Computed values

We ran RPBE on Cu substituting for Al at the Σ3 (112)[1-10] symmetric tilt grain boundary in L12 Al3Sc (0.61 solute atoms per nm²) (remark: not checked against measurements; the solute's site lies off the boundary plane) and found that its segregation energy from the same sort of site in bulk Al3Sc (negative if bound) (most stable site) is 0.02 eV.